DFT results

DFT-r2SCAN gives K2PdNiH6 [#164] a density of states within about 0.2 eV of the Fermi level of 0.056 states/eV per atom, a shear modulus (Hill average) of 15.42 GPa, a Young's modulus (Hill average) of 39.58 GPa, an elastic constant C11 of 42.50 GPa, an elastic constant C12 of 14.02 GPa and an elastic constant C13 of 6.96 GPa.

DFT (LDA) predicts that Ti2SiGe [#47] (applied [001]–[100] shear of +3%) has a density of states within about 0.2 eV of the Fermi level of 0.579 states/eV per atom, a mean Fermi velocity of 3.765 10⁵ m/s, an energy relative to the unstrained cell of 2.453 meV/atom and a shear stress of 1.808 GPa.

SCAN predicts that Hf2Nb2C3 [#12] has a density of states within about 0.2 eV of the Fermi level of 0.292 states/eV per atom.

DFT-PBEsol predicts that Cr4AlGa [#65] has a density of states within about 0.2 eV of the Fermi level of 0.852 states/eV per atom.

GFN1-xTB (tight binding) predicts that platinum sesquisulfide (Pt2S3) [#166] (at p = 3 GPa) has a density of states within about 0.2 eV of the Fermi level of 0.270 states/eV per atom.

AM05 predicts that Ca2Ni2O5 [#123] (+3.6% (110) biaxial strain) has a density of states within about 0.2 eV of the Fermi level of 0.655 states/eV per atom.

DFT (LDA) gives Au2AgSn4 [#166] (at p = 3 GPa) a density of states within about 0.2 eV of the Fermi level of 0.394 states/eV per atom.

DFT-PBEsol gives Sc2Pt2Al [#71] (in the Sc2Co2Al lattice) a density of states within about 0.2 eV of the Fermi level of 0.724 states/eV per atom, a shear modulus (Hill average) of 59.97 GPa, a Young's modulus (Hill average) of 166.9 GPa, a Poisson's ratio (Hill average) of 0.392, a longitudinal speed of sound in a polycrystal of 5.537 km/s and a transverse speed of sound in a polycrystal of 2.338 km/s.

LDA+SOC predicts that Ni6Cu2Zn [#69] has a density of states within about 0.2 eV of the Fermi level of 1.392 states/eV per atom, a largest spin moment on one atom of 0.287 μB and a largest orbital moment on one atom, in size of 0.034 μB.

r²SCAN-L predicts that ditungsten boride (W2B) [#140] (at p = 6 GPa) has a density of states within about 0.2 eV of the Fermi level of 0.556 states/eV per atom.

AM05 predicts that K2NiF4-type distrontium ruthenate (at p = 15 GPa) has a density of states within about 0.2 eV of the Fermi level of 0.427 states/eV per atom.

DFT-r2SCAN gives RuCoSi [#129] a density of states within about 0.2 eV of the Fermi level of 0.770 states/eV per atom, a spin polarisation near the Fermi level of -6.30 % and a largest spin moment on one atom of 1.112 μB.

GFN1-xTB (tight binding) predicts that Zr3Se [Cmcm] (+4.5% uniaxial strain along [010], other dimensions held) has a density of states within about 0.2 eV of the Fermi level of 3.519 states/eV per atom.

DFT (LDA) predicts that Cr5Ru3 [#65] has a density of states within about 0.2 eV of the Fermi level of 0.953 states/eV per atom and a largest spin moment on one atom of 0.087 μB.

r²SCAN+rVV10 predicts that rutile ruthenium dioxide has a density of states within about 0.2 eV of the Fermi level of 0.516 states/eV per atom.

DFT-HSE06 gives CaScMg4Cu4 [P-1] a density of states within about 0.2 eV of the Fermi level of 0.467 states/eV per atom.